Simulation summary

According to r²SCAN+rVV10, a bilayer of GaSe-type GaInS2 (S-Ga-In-S from the bottom) in AbbA BaaB stacking (stacking sequence read from the bottom up, capital letters denote anions) has a spacing of the atomic planes bounding the van der Waals gap of 3.130 Å, an interlayer shear mode (SM) frequency for rigid layers of 14.8 cm⁻¹ and a layer-breathing mode (LBM) frequency for rigid layers of 28.7 cm⁻¹.
According to rev-vdW-DF2, Mn at the coincidence interface of Rh(111) with two sheets of graphene (interfacial area of 0.81 nm² per solute, 13:16 surface-cell matching, rotated 13.9°, strains of -1.6% and -1.6% applied to the graphene) (remark: not checked against measurements; an idealized interface, with no sites tried inside the graphene) has a segregation energy at the most stable site, relative to a substitutional site in bulk Rh (negative = favorable segregation) of -0.21 eV.
According to G0W0@ωB97X-D3(BJ)//ωB97X-D3(BJ), gaseous SO(OH) (name: hydroxooxosulfur) (remark: not checked against measurements) has a binding energy of the occupied level numbered 1 from the HOMO, degenerate sets counted once of 9.2 eV, a binding energy of the occupied level numbered 2 from the HOMO, degenerate sets counted once of 12.0 eV, a binding energy of the occupied level numbered 3 from the HOMO, degenerate sets counted once of 12.5 eV, a binding energy of the occupied level numbered 4 from the HOMO, degenerate sets counted once of 13.7 eV, a binding energy of the occupied level numbered 5 from the HOMO, degenerate sets counted once of 14.1 eV and a binding energy of the occupied level numbered 6 from the HOMO, degenerate sets counted once of 14.7 eV.
According to rev-vdW-DF2, solid Fe(C5H4SiMe3)2 (C5H4SiMe3 has SMILES C[Si](C)(C)c1cc[cH-]c1) (molecular crystal, space group P21/c, 2 formula units per primitive cell) (remark: this method missed its lab check on differences between like compounds; this functional's sublimation energies depend on the pseudopotentials) has an enthalpy of sublimation at 298 K of 111.5 kJ/mol.
At the r2SCAN level, an O atom (bonded to 3 Ga; 2.73 Å from the defect) at an O vacancy holding one H (charge +1; as H on metal; the missing O was bonded to 3 Ga; nearest metals Ga at 1.8 Å, Ga at 1.9 Å, Ga at 2.8 Å, Ga at 3.5 Å and Ga at 3.7 Å) in amorphous Ga-Zn oxide (Ga:Zn = 2:1) (remark: such values missed their lab check; a learned potential made the glass; includes a lasting rearrangement of the glass) shows a ¹⁷O C_Q of 6.48 MHz and a quadrupole asymmetry parameter η of 0.50.
At the RPBE ΔSCF on r²SCAN+rVV10 geometries level, a C atom (in C2H6N; bonded to 3 H and N; one of 2 alike) of the adsorbed product of the step SiMe3(NMe2) → SiMe3* + NMe2* on bare Rh(111) slab (coverage 1.01 × 10¹⁴ cm⁻²) (remark: not checked against measurements; the product may have lower forms) shows a core-level C 1s binding-energy shift (relative to C bonded to 3 H and N in gaseous SiMe3(NMe2), after adding the adsorbate-free surface's work function) of -1.09 eV.
According to r2SCAN, Si-site N complexed with H in the vicinity of the Si(001)–HfO2 interface (at a depth of 2.1 Å in Si, measured from interface 1 between its upper (001) face and HfO2) (remark: one site in one model; its depth differs with its charge; includes a wider rearrangement of the stack; not checked against measurements) has a binding energy (positive = bound) relative to interstitial H located 7.9 Å into the Si, with the Fermi level at the Si valence band maximum of 1.73 eV.
According to r²SCAN on HSE06 geometries, a nearest-neighbor Li_Ga–In_Ga pair in beta-Ga2O3 (C2/m, monoclinic) (charge -1, spin 1/2, on the Ga site with 4 O at a mean 1.84 Å and the Ga site with 6 O at a mean 2.00 Å, about C1 symmetry, nucleus: O with 3 Ga at 1.85 to 1.95 Å, 2.76 Å from the atom with the most spin) (remark: in a test radical the isotropic part was over 25% off the all-electron value) has an isotropic hyperfine parameter a for ¹⁷O of -1.34 MHz and an anisotropic part b of the ¹⁷O hyperfine interaction (A∥ = a_iso + 2b) of -3.51 MHz.
At the transition-state theory on ωB97M-V//r²SCAN+rVV10 level, the reaction O-H* + FeCp2 → O-Fe(C5H5)* + CpH (first ligand exchange) on hydroxyl-terminated α-Al2O3(0001), 15.3 bridging OH per nm² (1.37 nm² supercell) (remark: r2SCAN+rVV10 missed its lab check on barriers; a spin crossing wasn't calculated; its electronic state is in doubt) shows a common logarithm of the rate constant in s⁻¹ for the adsorbed reactant to cross the barrier at 100 °C of -28.3, a common logarithm of the rate constant in s⁻¹ for the adsorbed reactant to cross the barrier at 200 °C of -19.2, a common logarithm of the rate constant in s⁻¹ for the adsorbed reactant to cross the barrier at 300 °C of -13.3 and a common logarithm of the rate constant in s⁻¹ for the adsorbed reactant to cross the barrier at 400 °C of -9.2.
According to r2SCAN, the Os_i defect in Ta4N3 (I4/mmm, tetragonal) (rock-salt (B1) derivative with ordered vacancies) (remark: not checked against measurements; the ideal crystal is unstable in this method) has an Os defect formation energy (reference: elemental bulk Os) of 7.11 eV.
At the DD-PBE0 on HSE06 geometries level, a nearest-neighbor Si_Hf–S_O pair in m-HfO2 (charge +1, spin 1/2, on the O site with 4 Hf at a mean 2.20 Å, about C1 symmetry, nucleus: S with 1 Si at 2.18 Å, 1 O at 2.35 Å and 3 Hf at 2.57 to 2.76 Å, part of the defect and with the most spin) (remark: this charge is never the stable one; the isotropic part lacks core polarization) shows an isotropic hyperfine parameter a for ³³S of 31.1 MHz and a ³³S axial hyperfine coupling constant b (where A∥ = a + 2b) of 51.7 MHz.
According to ωB97M-V//ωB97X-D3(BJ), gaseous Te(NH2)(NEt2) (name: amido(diethylamido)tellurium) has a contribution of tellurium 5p atomic orbitals to the molecular orbital holding the excess electron in the relaxed anion of 50 %, a contribution of nitrogen 2p atomic orbitals to the molecular orbital holding the excess electron in the relaxed anion of 37 %, a weight of the relaxed anion's excess-electron orbital outside the span of the occupied free-atom shells of 4 % and an RMS radius of the excess-electron orbital in the relaxed anion of 2.2 Å.